{"compound": "TeSe2", "space_group": "C2", "method": "r²SCAN+rVV10", "E_form [eV atom⁻¹]": -0.01}
{"compound": "P2H", "space_group": "C2/m", "method": "r²SCAN+rVV10", "calculated VBM–CBM gap [eV]": 1.77}